First-principles data

Task: estimate the PBEsol ΔSCF on r2SCAN+rVV10 geometries result for a surface Cu atom (bonded to 9 Cu, and to N of the adsorbate; 0.2 Å above the adsorbate-free surface's top heavy atom; one of 2 alike) beside intact adsorbed Sn(NMe2)4 on adsorbate-free Cu(111) (coverage 0.67 × 10¹⁴ cm⁻²) (remark: its lab check passed, but had no case like this; partly dissociated, with a bond stretched by over 18%; at best metastable, as a reacted form is lower).
Answer: binding energy of the Cu 2p3/2 photoemission line (zero at the Fermi level, calibrated using one measured line) 932.51 eV and Cu 2p3/2 binding energy shift relative to the substrate peak -0.30 eV